Calculated properties

BaAg2ZnAl (No. 44) was studied in r2SCAN, where its hyperbolic bandwidth equals 0.00 eV and its mean imaginary part of the interband dielectric function from 800 to 2500 nm equals 36.
Y2CuS4 (No. 11) was studied in r2SCAN, where its hyperbolic bandwidth equals 1.37 eV and its mean imaginary part of the interband dielectric function from 800 to 2500 nm equals 0.28.
Within r2SCAN, Ba2Pt4InAs3 (No. 115) is found to have a hyperbolic bandwidth of 0.00 eV and a mean imaginary part of the interband dielectric function from 800 to 2500 nm of 32.
Within r2SCAN, Sr2Au3Ga4Si (No. 115) is found to have a hyperbolic bandwidth of 0.00 eV and a mean imaginary part of the interband dielectric function from 800 to 2500 nm of 43.
Mg2Ag4Zn3 (No. 12) was studied in r2SCAN, where its hyperbolic bandwidth equals 0.00 eV and its mean imaginary part of the interband dielectric function from 800 to 2500 nm equals 21.
ScZrTi (No. 164) was studied in r2SCAN, where its hyperbolic bandwidth equals 0.00 eV and its mean imaginary part of the interband dielectric function from 800 to 2500 nm equals 42.
Within r2SCAN, Mg2Rh (No. 63) is found to have a hyperbolic bandwidth of 0.00 eV and a mean imaginary part of the interband dielectric function from 800 to 2500 nm of 28.
Within r2SCAN, Hf2TaNb5 (I4/mmm) is found to have a hyperbolic bandwidth of 0.00 eV and a mean imaginary part of the interband dielectric function from 800 to 2500 nm of 36.
Sc5CoIr4 (No. 123) was studied in r2SCAN, where its hyperbolic bandwidth equals 0.00 eV and its mean imaginary part of the interband dielectric function from 800 to 2500 nm equals 48.
Within r2SCAN+rVV10, Sr2PdZn (R3m) is found to have a hyperbolic bandwidth of 0.00 eV and a mean imaginary part of the interband dielectric function from 800 to 2500 nm of 25.
La4RhSb (No. 15) was studied in r2SCAN, where its hyperbolic bandwidth equals 0.00 eV and its mean imaginary part of the interband dielectric function from 800 to 2500 nm equals 41.
Within r2SCAN, LaPdZn2Si (Imm2) is found to have a hyperbolic bandwidth of 0.00 eV and a mean imaginary part of the interband dielectric function from 800 to 2500 nm of 30.
Hf2Nb2Al3 (P6/mmm) was studied in r2SCAN, where its hyperbolic bandwidth equals 0.00 eV and its mean imaginary part of the interband dielectric function from 800 to 2500 nm equals 47.
Within r2SCAN, CaCu8Zn3 (P3m1) is found to have a hyperbolic bandwidth of 0.00 eV and a mean imaginary part of the interband dielectric function from 800 to 2500 nm of 64.
CaZn2In2 (No. 139) was studied in r2SCAN, where its hyperbolic bandwidth equals 0.00 eV and its mean imaginary part of the interband dielectric function from 800 to 2500 nm equals 15.
Within r2SCAN, YRh2Sn (No. 194) is found to have a hyperbolic bandwidth of 0.00 eV and a mean imaginary part of the interband dielectric function from 800 to 2500 nm of 38.
Within r2SCAN, V4Ir2CN (P-3m1) is found to have a hyperbolic bandwidth of 0.00 eV and a mean imaginary part of the interband dielectric function from 800 to 2500 nm of 52.
Sr3Pd3Ga8 (No. 12) was studied in r2SCAN, where its hyperbolic bandwidth equals 0.00 eV and its mean imaginary part of the interband dielectric function from 800 to 2500 nm equals 48.
Sr2CaSn8 (C2/m) was studied in r2SCAN, where its hyperbolic bandwidth equals 0.00 eV and its mean imaginary part of the interband dielectric function from 800 to 2500 nm equals 38.
SrLaTe2 (No. 164) was studied in r2SCAN+rVV10, where its hyperbolic bandwidth equals 0.26 eV and its mean imaginary part of the interband dielectric function from 800 to 2500 nm equals 12.
Sc6Au5In (No. 71) was studied in r2SCAN, where its hyperbolic bandwidth equals 0.00 eV and its mean imaginary part of the interband dielectric function from 800 to 2500 nm equals 22.
Sc2Pd2Bi (No. 127) was studied in r2SCAN, where its hyperbolic bandwidth equals 0.12 eV and its mean imaginary part of the interband dielectric function from 800 to 2500 nm equals 31.
Sc2NiIr3Si4 (No. 115) was studied in r2SCAN, where its hyperbolic bandwidth equals 0.00 eV and its mean imaginary part of the interband dielectric function from 800 to 2500 nm equals 47.
Y4CNSe2 (No. 10) was studied in r2SCAN, where its hyperbolic bandwidth equals 0.25 eV and its mean imaginary part of the interband dielectric function from 800 to 2500 nm equals 0.23.